Calculations on a (100) slab of Cr5Ge3 (chromium germanide) (space group Cc) with DFT (r2SCAN) yield a γ_surf of 1.39 J/m2.

With DFT (r2SCAN), we obtain for Na5Ca7Co4N12 (sodium calcium cobalt nitride) (space group Pm) (remark: the magnetic order is undecided) a magnetization M of 0.04 μ_B/atom.

Calculations on RbTcO3 (rubidium technetium oxide) (space group Pm-3m) with r²SCAN+rVV10 yield a maximum on-site magnetic moment of 0.72 Bohr magnetons, a μ0M of 0.00 T, a magnitude of the spin polarisation of the Fermi-level density of states of 0.00 % and an E(lowest non-FM order) − E(FM) of -34 meV per magnetic atom.

Calculations on RbLiO (rubidium lithium oxide) (space group Cmce) with G0W0@r²SCAN yield a calculated G₀W₀ gap of 5.05 eV.

With r²SCAN+rVV10, we obtain for Ti2S3 (titanium(III) sulfide) (space group P63/mmc) an E_form of -1.57 eV/atom.

Calculations on MgCo3B2 (magnesium cobalt boride) (space group P6/mmm) with derived from r²SCAN, and from the RPA on the lowest face (on RPBE's orbitals, with r²SCAN's relaxation) yield a shear modulus × atomic spacing / surface energy (RPA) of 11.0.

With DFT (r2SCAN), we obtain for PbMg11Te12 (lead magnesium telluride) (space group P3m1) a G of 10 GPa and a modulus of elasticity in tension of 26 GPa.

With DFT (PBEsol), we obtain for a (001) slab of Ce2Ta2C3 (cerium tantalum carbide) (space group C2/m) a γ_surf of 1.43 J/m2.